Simulation summary

## ordered MoSi₀.₅Ge₁.₅ (space group Pmc2₁, No. 26), V(Si) (q = 0) center, 24-atom cell, from the pure elements
DFT (PBEsol) results
formation energy E_f: 3.12 eV

## SiAl₂ (space group P3̄m1, No. 164)
PW91 results
V/N: 15.8 Å³/atom